DFT results

Crystal, Symmetry, System, Functional, Remark, Result
ErHCl, R-3m, -, r2SCAN+rVV10, without LO-TO splitting, highest phonon wavenumber at q = 0 (without LO–TO splitting) 1161 cm⁻¹
silver vanadium phosphorus oxide, C2/m, -, DFT (r2SCAN), has imaginary modes; without LO-TO splitting, highest phonon wavenumber at q = 0 (without LO–TO splitting) 1063 cm⁻¹
α-cadmium indium selenide, -, -, DFT (r2SCAN), -, ordinary index of refraction no (E ⊥ c) 2.595; refractive index for polarisation parallel to the c-axis 2.569
Ca2InAlS5, Cmc21, -, DFT (r2SCAN), -, longitudinal piezoelectric e constant maximised over direction 0.74 C/m2; largest longitudinal piezoelectric charge coefficient 9.4 pC/N; largest shear piezoelectric modulus d 13.5 pC/N; hydrostatic charge coefficient dh (absolute value) 12.4 pC/N; max. longitudinal piezo voltage constant g 59.7 mV m/N; max. coupling kt² 4.8 %
lithium platinate, C2/m, electrons in the conduction band, HSE06 + SOC, -, maximum PF/τ at 300 K 8.8 ×10¹⁰ W/(m K² s); maximum PF/τ at 600 K 24 ×10¹⁰ W/(m K² s); maximum PF/τ at 900 K 36 ×10¹⁰ W/(m K² s)
samarium oxysulfide, P-3m1, at 300 K, DFT (r2SCAN), -, "single-grain lattice thermal conductivity κl (a axis, 100 nm grain) 9.5 W/mK; intragrain lattice thermal conductivity along b for a grain size of 100 nm 9.5 W/mK; lattice contribution to the thermal conductivity along c within one grain of size 100 nm 4.8 W/mK"
Mg2SnGeP4, I-4, Ge 3d5/2 core level, hybrid DFT (HSE06), -, binding energy EB (E_VBM = 0) 28.97 eV
Li2O, P42/mnm, at 600 K, DFT (r2SCAN), -, third-order force as a percentage of the second-order force for classical thermal displacements 28; 4ph percentage of the scattering rate of heat-carrying modes 14; percentage contribution of tunneling to thermal conductivity 9